Simulation summary

crystal; space group; system; observed; method; remark; result
NiMoB2; -; thin (001)-oriented layer, approximately 13 Å thick, indexed in the unit cell of the ordered structure; -; HSE06 hybrid DFT; -; calculated E_gap 0.00 eV
Cu3AsTe4; I-42m; Bi substituting for As, 1 in 4; -; r2SCAN meta-GGA; -; energy of substitution -0.13 eV
Nb4TaZrN6; No. 156; W_Nb defect (site 4 of 4), site fraction 1/16; -; r²SCAN+SOC; doubtful: it includes the strain energy of another functional's geometry; energy of substitution 2.38 eV
Zn3CdSe2Te2; No. 8; -; -; r2SCAN meta-GGA; -; E_form -0.67 eV/atom
HfSn4SSe9; -; Al substituting for Sn (site 2 of 4) in a sheet, 12.5% Al; -; DFT (PBEsol); doubtful; "net magnetic moment of the simulation cell (spin only) 0.331 μB; maximum atom-resolved spin moment 0.058 μB"
AgCu4In; F-43m; neutral Ag-on-Cu antisite, 24-atom cell, from the pure elements; -; PET-OMat-S (machine-learned potential); -; formation enthalpy 0.39 eV
CaPdNiP2; -; (100) film, about 8 Å thick, with La for the outermost Ca; -; HSE06 hybrid DFT; -; calculated E_gap 0.00 eV
Pt3RuSr2Ge4; No. 115; Ag_Pt defect (4-fold site), site fraction 1/9; -; HSE06 hybrid DFT; -; energy of substitution 2.22 eV
Ni2PdCd4; I4/mmm; -; -; PET-OMat-S (machine-learned potential); -; incompressibility 91 GPa
HgSe (mercury(II) selenide); No. 59; (100) slab, 6.5 Å slab; bulk HgSe (F-43m): band gap 0.0 eV (zero-gap material); DFT (PBEsol); -; calculated direct gap E_g,dir 0.741 eV
tetragonal silver indium disulfide; -; Y_Ag defect, site fraction 1/8; -; vdW-DF3-opt1; doubtful: it includes the strain energy of another functional's geometry; energy of substitution -1.85 eV
Cu3Ni3Rh; No. 8; -; -; DFT (PBEsol); -; "lattice parameter a 4.403 Å; length of lattice vector b 2.544 Å; lattice parameter c 14.38 Å; ρ 9.732 g/cm3; mean nearest-neighbor separation 2.485 Å; mean interatomic distance between rhodium and its 12 nearest neighbouring atoms 2.570 Å"